Relaxed structures from a DFT study of Be on Al's site in Al4Sb3As (P-43m)

They can include metastable forms and reference structures, such as a clean host or a free molecule. Learned potentials proposed many of the starting structures, and made any amorphous part.

A periodic cell (Al23As6BeSb18, charge -1), relaxed in r2SCAN+rVV10 with forces of up to 0.15 eV/Å left:
48
Lattice="-6.0351 -6.0351 6.0351 -6.0351 6.0351 6.0351 -6.0351 0 -12.0703" pbc="T T T"
Al -7.429 -1.4 -10.643
Sb -9.037 -0.018 -9.031
Al -7.438 1.487 -7.519
Al -10.584 -1.486 -7.439
As -12.066 -0.01 -6.033
As -6.046 -0.007 -6.043
Sb -9.042 3.021 -6.047
As -11.971 -5.936 -5.939
Sb -9.163 -3.126 -5.917
Be -10.624 -4.597 -4.592
Al -13.471 -1.485 -4.552
Al -7.521 -1.485 -4.631
Al -4.597 1.446 -4.592
Al -10.62 1.453 -4.588
Sb -11.95 -3.126 -3.13
Sb -6.047 -3.017 -3.025
Sb -15.072 -0.015 -3.015
Sb -9.051 -0.016 -3.019
Sb -3.005 0.012 -3.005
Sb -12.079 3.021 -3.009
Al -10.662 -1.485 -1.487
Al -10.601 4.632 -1.491
Al -4.583 -1.454 -1.45
Al -16.673 -1.398 -1.397
Al -7.482 1.447 -1.449
Al -13.559 1.487 -1.413
Sb -9.058 -3.02 -0.015
As -12.085 -0.01 -0.021
As -6.03 0.003 0.007
Sb -9.059 3.033 -0.017
Al -7.48 -1.461 1.445
Al -10.636 1.447 1.424
Al -7.479 4.588 1.447
Al -13.563 -1.405 1.468
Al -4.572 1.445 1.47
Sb -15.195 0.109 2.909
Sb -12.086 -3.003 3.009
Sb -6.027 -3.02 3.028
Sb -9.054 0.004 3.01
Sb -6.022 3.036 3.037
Al -13.56 1.417 4.541
Al -7.434 -4.611 4.635
Al -10.62 -1.456 4.594
Al -7.474 1.448 4.594
Sb -9.038 -3.02 6.044
As -12.078 0.008 6.02
Sb -9.033 3.034 6.048
Al -10.612 1.444 7.483

A periodic cell (Al47As12BeSb36, charge -1), relaxed in r2SCAN+rVV10:
96
Lattice="6.0351 12.0703 6.0351 6.0351 6.0351 -12.0703 -6.0351 12.0703 -6.0351" pbc="T T T"
Sb 0.002 15.101 -15.085
Al 1.48 16.701 -13.559
Sb 3.031 9.054 -12.067
As 0.001 12.07 -12.066
Sb -3.016 15.088 -12.067
Sb 3.01 15.1 -12.084
As 0.001 18.107 -12.084
Sb 3.018 21.125 -12.086
Al 4.629 10.582 -10.589
Al 1.452 13.524 -10.617
Al -1.441 16.667 -10.624
Al 4.586 16.656 -10.627
Al 1.449 19.555 -10.637
Al 4.583 22.689 -10.63
Al 7.484 25.599 -10.62
Sb 6.142 8.953 -9.153
Sb 3.033 6.036 -9.051
Sb 3.028 12.057 -9.06
Sb 6.039 15.087 -9.055
Sb 3.014 18.107 -9.055
Sb 0 21.12 -9.055
Sb 6.035 21.125 -9.052
Sb 3.019 24.142 -9.053
Sb 0.002 9.053 -9.05
Sb -3.017 12.071 -9.036
Sb -0.015 15.084 -9.042
Al 4.628 7.517 -7.523
Al 1.445 10.632 -7.475
Al 7.453 10.58 -7.527
Al 4.586 13.514 -7.485
Al 1.441 16.659 -7.482
Al 7.489 16.657 -7.484
Al 4.586 19.551 -7.482
Al 1.446 22.692 -7.482
Al 7.49 22.689 -7.476
Al 4.593 25.594 -7.485
Al -1.49 13.552 -7.44
As 0.003 6.035 -6.033
Sb 3.027 9.049 -6.048
Sb -3.016 9.065 -6.031
As -0.015 12.072 -6.033
As 6.043 12.06 -6.049
Sb 3.015 15.085 -6.034
Sb 9.07 15.105 -6.027
As -0.014 18.095 -6.027
As 6.04 18.107 -6.032
Sb 3.014 21.12 -6.03
As -5.951 12.156 -5.95
Sb -3.119 14.988 -5.927
Al 1.452 7.489 -4.582
Al 4.588 10.624 -4.594
Al -1.49 10.666 -4.554
Be -4.598 13.513 -4.597
Al 1.432 13.52 -4.586
Al 7.49 13.519 -4.6
Al -1.493 16.616 -4.617
Al 4.587 16.657 -4.588
Al 10.668 16.701 -4.609
Al 1.435 19.553 -4.579
Al 7.496 19.555 -4.583
Al 4.583 22.697 -4.578
Sb -3.119 12.18 -3.119
Sb 0.002 3.019 -3.003
Sb -3.017 6.037 -3.016
Sb 3.01 6.022 -3.006
Sb -0.014 9.065 -3.024
Sb 3.015 12.071 -3.022
Sb -0.017 15.09 -3.016
Sb 6.039 15.085 -3.02
Sb -3.014 18.092 -3.013
Sb 3.018 18.106 -3.016
Sb 0.008 21.14 -2.999
Al -1.491 13.488 -1.49
Al 1.44 16.654 -1.451
Al 7.492 16.662 -1.451
Al -1.452 19.555 -1.452
Al 1.48 4.547 -1.404
Al -1.441 7.481 -1.44
Al 4.584 7.479 -1.448
Al 1.443 10.621 -1.448
Al 4.587 13.516 -1.448
Al 4.584 19.56 -1.44
Al 1.425 22.736 -1.401
As 0.001 6.021 0.002
Sb 3.014 9.051 0.004
As -0.011 12.073 -0.01
As 6.037 12.072 0.005
Sb 3.017 15.09 0
As 0.001 18.108 0.002
Al 1.446 13.514 1.447
Al 1.449 7.467 1.451
Al 4.586 10.622 1.455
Al 7.486 13.52 1.462
Al 4.593 16.654 1.456
Sb 3.029 12.082 3.029
Al 4.628 13.496 4.629

A periodic cell (Al23As6BeSb18, charge -1), relaxed in HSE06 with forces of up to 0.11 eV/Å left:
48
Lattice="-6.0351 -6.0351 6.0351 -6.0351 6.0351 6.0351 -6.0351 0 -12.0703" pbc="T T T"
Al -7.432 -1.403 -10.639
Sb -9.037 -0.017 -9.031
Al -7.442 1.49 -7.523
Al -10.581 -1.489 -7.443
As -12.066 -0.01 -6.033
As -6.046 -0.008 -6.043
Sb -9.042 3.022 -6.047
As -11.971 -5.937 -5.939
Sb -9.163 -3.126 -5.917
Be -10.621 -4.595 -4.589
Al -7.524 -1.488 -4.627
Al -4.593 1.448 -4.588
Al -10.616 1.456 -4.585
Al -13.474 -1.488 -4.549
Sb -11.949 -3.126 -3.13
Sb -6.047 -3.017 -3.025
Sb -15.072 -0.014 -3.015
Sb -9.051 -0.016 -3.019
Sb -3.005 0.013 -3.005
Sb -12.079 3.021 -3.009
Al -10.658 -1.488 -1.491
Al -4.58 -1.457 -1.454
Al -7.486 1.449 -1.452
Al -10.597 4.628 -1.495
Al -16.67 -1.401 -1.401
Al -13.563 1.489 -1.417
Sb -9.058 -3.02 -0.016
As -12.085 -0.01 -0.021
As -6.03 0.003 0.007
Sb -9.059 3.034 -0.018
Al -7.484 -1.464 1.449
Al -10.633 1.449 1.427
Al -13.567 -1.408 1.472
Al -4.569 1.447 1.474
Al -7.483 4.585 1.45
Sb -15.195 0.11 2.91
Sb -12.086 -3.003 3.009
Sb -6.027 -3.02 3.029
Sb -9.054 0.004 3.01
Sb -6.022 3.036 3.037
Al -13.563 1.419 4.538
Al -7.438 -4.609 4.631
Al -10.616 -1.459 4.59
Al -7.477 1.451 4.59
Sb -9.038 -3.019 6.044
As -12.078 0.008 6.02
Sb -9.033 3.034 6.048
Al -10.608 1.446 7.487

A periodic cell (Al23As6BeSb18, net moment 1 μB), relaxed in HSE06:
48
Lattice="-6.0351 -6.0351 6.0351 -6.0351 6.0351 6.0351 -6.0351 0 -12.0703" pbc="T T T"
Al -7.438 -1.403 -10.643
Sb -9.037 -0.02 -9.035
Al -7.442 1.477 -7.514
Al -10.595 -1.472 -7.447
Sb -9.04 3.01 -6.05
As -12.068 -0.009 -6.035
As -6.043 -0.016 -6.045
As -11.978 -5.956 -5.949
Sb -9.158 -3.146 -5.929
Be -10.646 -4.602 -4.611
Al -13.474 -1.474 -4.557
Al -7.525 -1.471 -4.63
Al -4.598 1.443 -4.585
Al -10.619 1.454 -4.593
Sb -11.959 -3.14 -3.128
Sb -15.076 -0.019 -3.019
Sb -9.055 -0.011 -3.024
Sb -3.004 0.005 -3.008
Sb -12.082 3.01 -3.016
Sb -6.051 3.025 -3.024
Al -10.657 -1.477 -1.492
Al -4.589 -1.446 -1.461
Al -7.487 1.449 -1.455
Al -10.603 4.629 -1.499
Al -16.668 -1.405 -1.406
Al -13.548 1.471 -1.42
Sb -9.061 -3.034 -0.014
As -12.082 -0.021 -0.02
As -6.031 0.001 0.003
Sb -9.06 3.026 -0.025
Al -7.483 -1.452 1.447
Al -10.627 1.444 1.422
Al -7.485 4.589 1.443
Al -13.565 -1.409 1.464
Al -4.571 1.449 1.471
Sb -15.195 0.1 2.902
Sb -6.029 -3.035 3.026
Sb -9.056 0 3.007
Sb -12.083 3.003 3
Sb -6.025 3.027 3.031
Al -13.565 1.422 4.533
Al -7.444 -4.614 4.626
Al -10.617 -1.45 4.588
Al -7.481 1.449 4.582
Sb -9.037 -3.028 6.041
As -12.082 0.002 6.015
Sb -9.04 3.024 6.036
Al -10.61 1.444 7.479

A periodic cell (Al23As6BeSb18, charge -1), relaxed in DD-RSH-CAM with forces of up to 0.10 eV/Å left:
48
Lattice="-6.0351 -6.0351 6.0351 -6.0351 6.0351 6.0351 -6.0351 0 -12.0703" pbc="T T T"
Al -7.431 -1.403 -10.64
Sb -9.037 -0.017 -9.031
Al -7.441 1.489 -7.522
Al -10.582 -1.488 -7.442
As -12.066 -0.01 -6.033
As -6.047 -0.008 -6.043
Sb -9.042 3.022 -6.047
As -11.971 -5.937 -5.939
Sb -9.163 -3.126 -5.917
Be -10.622 -4.596 -4.59
Al -7.523 -1.487 -4.628
Al -4.594 1.448 -4.589
Al -10.617 1.455 -4.586
Al -13.473 -1.487 -4.549
Sb -11.949 -3.126 -3.13
Sb -6.047 -3.017 -3.025
Sb -15.072 -0.014 -3.015
Sb -9.051 -0.016 -3.019
Sb -3.005 0.013 -3.005
Sb -12.079 3.021 -3.009
Al -10.659 -1.487 -1.49
Al -4.581 -1.456 -1.453
Al -7.485 1.449 -1.452
Al -10.598 4.629 -1.494
Al -16.671 -1.401 -1.4
Al -13.562 1.489 -1.416
Sb -9.058 -3.02 -0.016
As -12.085 -0.01 -0.021
As -6.03 0.003 0.007
Sb -9.059 3.034 -0.018
Al -7.483 -1.463 1.448
Al -10.634 1.448 1.427
Al -7.482 4.585 1.45
Al -13.566 -1.407 1.471
Al -4.57 1.447 1.473
Sb -15.195 0.11 2.91
Sb -12.086 -3.003 3.009
Sb -6.027 -3.02 3.029
Sb -9.054 0.004 3.01
Sb -6.022 3.036 3.037
Al -13.562 1.418 4.539
Al -7.437 -4.609 4.632
Al -10.617 -1.458 4.591
Al -7.477 1.45 4.591
Sb -9.038 -3.019 6.044
As -12.078 0.008 6.02
Sb -9.033 3.034 6.048
Al -10.609 1.446 7.486

A periodic cell (Al23As6BeSb18, net moment 1 μB), relaxed in DD-RSH-CAM with forces of up to 0.12 eV/Å left:
48
Lattice="-6.0351 -6.0351 6.0351 -6.0351 6.0351 6.0351 -6.0351 0 -12.0703" pbc="T T T"
Al -7.433 -1.398 -10.645
Sb -9.036 -0.022 -9.033
Al -7.436 1.482 -7.519
Al -10.589 -1.477 -7.443
Sb -9.04 3.008 -6.052
As -12.066 -0.011 -6.036
As -6.046 -0.016 -6.047
As -11.972 -5.947 -5.944
Sb -9.169 -3.146 -5.92
Be -10.641 -4.604 -4.61
Al -13.468 -1.475 -4.555
Al -7.527 -1.477 -4.638
Al -4.597 1.443 -4.592
Al -10.618 1.451 -4.592
Sb -11.948 -3.144 -3.138
Sb -15.075 -0.02 -3.019
Sb -9.053 -0.019 -3.022
Sb -3.005 0.006 -3.009
Sb -12.083 3.006 -3.015
Sb -6.05 3.023 -3.029
Al -10.664 -1.479 -1.493
Al -4.588 -1.447 -1.458
Al -7.485 1.448 -1.455
Al -10.602 4.631 -1.498
Al -16.67 -1.399 -1.401
Al -13.557 1.479 -1.415
Sb -9.061 -3.031 -0.021
As -12.087 -0.02 -0.024
As -6.032 0 0.003
Sb -9.062 3.025 -0.024
Al -7.482 -1.455 1.444
Al -10.634 1.443 1.42
Al -7.482 4.59 1.443
Al -13.567 -1.403 1.467
Al -4.571 1.446 1.47
Sb -15.203 0.107 2.9
Sb -6.029 -3.035 3.027
Sb -9.057 -0.002 3.006
Sb -12.086 3.006 3.001
Sb -6.022 3.026 3.034
Al -13.565 1.418 4.532
Al -7.441 -4.615 4.629
Al -10.619 -1.45 4.59
Al -7.481 1.447 4.585
Sb -9.035 -3.028 6.042
As -12.082 0.003 6.014
Sb -9.037 3.026 6.042
Al -10.611 1.443 7.479
